r2SCAN+rVV10 gives the cesium rubidium rhodium chloride Cs2RbRhCl6 in Fm-3m a ⟨V_Bader⟩(Cs) of 40.2 Å³, a ⟨V_Bader⟩(Rb) of 24.5 Å³, a ⟨V_Bader⟩(Rh) of 13.0 Å³ and a ⟨V_Bader⟩(Cl) of 31.6 Å³.
r2SCAN meta-GGA predicts that the Mn-Ni-Zn compound MnNi5Zn4 in P4/mmm has a ⟨V_Bader⟩(Mn) of 10.8 Å³, a ⟨V_Bader⟩(Ni) of 12.3 Å³ and a ⟨V_Bader⟩(Zn) of 11.2 Å³.
r2SCAN meta-GGA gives the scandium gallium boride Sc3GaB4 in Pmmm a ⟨V_Bader⟩(Sc) of 10.1 Å³, a ⟨V_Bader⟩(Ga) of 21.2 Å³ and a ⟨V_Bader⟩(B) of 11.2 Å³.
r2SCAN meta-GGA predicts that the Ca-Rh-Ag compound Ca5RhAg4 in P4/mmm has a ⟨V_Bader⟩(Ca) of 14.6 Å³, a ⟨V_Bader⟩(Rh) of 31.1 Å³ and a ⟨V_Bader⟩(Ag) of 33.5 Å³.
r2SCAN meta-GGA predicts that the calcium rhodium palladium arsenide Ca2Rh3PdAs4 in P-4m2 has a ⟨V_Bader⟩(Ca) of 13.6 Å³, a ⟨V_Bader⟩(Rh) of 19.6 Å³, a ⟨V_Bader⟩(Pd) of 19.3 Å³ and a ⟨V_Bader⟩(As) of 19.3 Å³.
r2SCAN meta-GGA gives the magnesium zinc oxide MgZnO2 in Pna21 a ⟨V_Bader⟩(Mg) of 5.0 Å³, a ⟨V_Bader⟩(Zn) of 10.7 Å³ and a ⟨V_Bader⟩(O) of 15.7 Å³.
r2SCAN meta-GGA gives CsBrO4 in I41/amd a ⟨V_Bader⟩(Cs) of 35.8 Å³, a ⟨V_Bader⟩(Br) of 9.9 Å³ and a ⟨V_Bader⟩(O) of 18.6 Å³.
r2SCAN meta-GGA predicts that the barium platinum phosphide BaPt3P3 in Pm-3n has a ⟨V_Bader⟩(Ba) of 26.1 Å³, a ⟨V_Bader⟩(Pt) of 22.7 Å³ and a ⟨V_Bader⟩(P) of 16.7 Å³.
r2SCAN+rVV10 gives the tin bismuth antimonide Sn3Bi3Sb in P-1 a ⟨V_Bader⟩(Sn) of 28.2 Å³, a ⟨V_Bader⟩(Bi) of 32.6 Å³ and a ⟨V_Bader⟩(Sb) of 31.6 Å³.
r2SCAN meta-GGA gives Ca4PdAu in C2/c a ⟨V_Bader⟩(Ca) of 19.0 Å³, a ⟨V_Bader⟩(Pd) of 43.0 Å³ and a ⟨V_Bader⟩(Au) of 57.3 Å³.
r2SCAN+rVV10 predicts that the rubidium erbium scandium sulfide Rb3ErSc2S6 in C2/m has a ⟨V_Bader⟩(Rb) of 26.1 Å³, a ⟨V_Bader⟩(Er) of 14.8 Å³, a ⟨V_Bader⟩(Sc) of 10.4 Å³ and a ⟨V_Bader⟩(S) of 30.6 Å³.
r2SCAN+rVV10 gives ScSeBr in Pmmn a ⟨V_Bader⟩(Sc) of 10.5 Å³, a ⟨V_Bader⟩(Se) of 32.8 Å³ and a ⟨V_Bader⟩(Br) of 36.7 Å³.
r2SCAN meta-GGA predicts that the magnesium niobium oxide Mg3Nb2O8 in C2/m has a ⟨V_Bader⟩(Mg) of 4.6 Å³, a ⟨V_Bader⟩(Nb) of 11.1 Å³ and a ⟨V_Bader⟩(O) of 14.6 Å³.
r2SCAN meta-GGA predicts that the zirconium palladium phosphide Zr3Pd4P4 in Immm has a ⟨V_Bader⟩(Zr) of 13.8 Å³, a ⟨V_Bader⟩(Pd) of 16.2 Å³ and a ⟨V_Bader⟩(P) of 17.4 Å³.
r2SCAN meta-GGA predicts that Mg2ZnGa5 in Pbam has a ⟨V_Bader⟩(Mg) of 6.1 Å³, a ⟨V_Bader⟩(Zn) of 18.6 Å³ and a ⟨V_Bader⟩(Ga) of 21.5 Å³.
r2SCAN meta-GGA predicts that the indium silicide In3Si23 in Pm-3n has a ⟨V_Bader⟩(In) of 26.9 Å³ and a ⟨V_Bader⟩(Si) of 19.4 Å³.
r2SCAN meta-GGA predicts that the Ca-Rh-Sn compound CaRh2Sn4 in Pnma has a ⟨V_Bader⟩(Ca) of 13.7 Å³, a ⟨V_Bader⟩(Rh) of 21.8 Å³ and a ⟨V_Bader⟩(Sn) of 22.6 Å³.
r2SCAN+U gives LaTi6O12 in Cm a ⟨V_Bader⟩(La) of 22.0 Å³, a ⟨V_Bader⟩(Ti) of 7.3 Å³ and a ⟨V_Bader⟩(O) of 12.9 Å³.
r2SCAN meta-GGA gives the La-Zn-Ga compound La2Zn2Ga in C2/m a ⟨V_Bader⟩(La) of 24.7 Å³, a ⟨V_Bader⟩(Zn) of 22.4 Å³ and a ⟨V_Bader⟩(Ga) of 25.7 Å³.
r2SCAN meta-GGA predicts that Y6PdAs2Se3 in C2/m has a ⟨V_Bader⟩(Y) of 15.9 Å³, a ⟨V_Bader⟩(Pd) of 33.5 Å³, a ⟨V_Bader⟩(As) of 33.0 Å³ and a ⟨V_Bader⟩(Se) of 32.5 Å³.
r2SCAN meta-GGA gives In2(TeO3)3 in Pnma a ⟨V_Bader⟩(In) of 11.9 Å³, a ⟨V_Bader⟩(Te) of 17.2 Å³ and a ⟨V_Bader⟩(O) of 14.3 Å³.
r2SCAN meta-GGA gives the Sr-Pd-Zn compound Sr6Pd2Zn in P-31m a ⟨V_Bader⟩(Sr) of 30.6 Å³, a ⟨V_Bader⟩(Pd) of 52.8 Å³ and a ⟨V_Bader⟩(Zn) of 76.7 Å³.
r2SCAN meta-GGA predicts that the La-Ti-Sn compound La4TiSn8 in Pmm2 has a ⟨V_Bader⟩(La) of 24.7 Å³, a ⟨V_Bader⟩(Ti) of 14.6 Å³ and a ⟨V_Bader⟩(Sn) of 33.2 Å³.
r2SCAN meta-GGA gives the tantalum cobalt boride TaCo2B3 in Pnma a ⟨V_Bader⟩(Ta) of 11.1 Å³, a ⟨V_Bader⟩(Co) of 9.5 Å³ and a ⟨V_Bader⟩(B) of 7.7 Å³.